Computed values

1. single interstitial Zr atom in a-W₆₄B₂₀N₁₆, largest interstitial voids as initial sites, relaxed, arithmetic mean over sites: r²SCAN (remark: a learned potential made the glass) net atomic charge of Zr at its resting site from Bader analysis 1.72 e, volume of the Bader basin of Zr at its resting site 11.7 Å^3, atomic magnetic moment of Zr at a local energy minimum 0 Bohr magnetons, distance from Zr to its nearest neighbor at rest 2.14 Å
2. Ta4N5 (I4/m), added Zr atom, having taken the site of one Ta, which it pushed off: r²SCAN Bader charge on Zr 2.17 e, local magnetic moment on Zr 0 Bohr magnetons, V_rel 11.0 Å^3, closest Zr-N contact 2.17 Å
3. bare monoclinic ZrO2(-111), surface Zr atom (bonded to 6 O, and to C of the adsorbate; 0.8 Å below the adsorbate-free surface's top heavy atom) beside intact adsorbed AlEt3, coverage 0.75 per nm²: r2SCAN on r2SCAN+rVV10 geometries Zr Bader charge (ground state) 2.64 e, Bader charge of Zr with the core hole (hole charge included) 2.63 e
4. monoclinic HfO₂, Cu in an interstitial position adjacent to Zr substituting for Hf, charge +3, atom: Zr with 7 O at 2.04 to 2.32 Å, part of the defect: r²SCAN net Bader charge on Zr in the ground state 2.69 e
5. PtAl₂ (Fm-3m), Zr diffusing by the vacancy mechanism, substitutional on the Al site, paired with V_Al: r²SCAN QTAIM (Bader) net atomic charge of Zr at the saddle point 1.74 e, m_Zr at the TS 0 Bohr magnetons, V_rel (saddle point) 4.7 Å^3, minimum Zr-Pt distance at the transition state 2.61 Å, minimum Zr-Al distance at the transition state 3.04 Å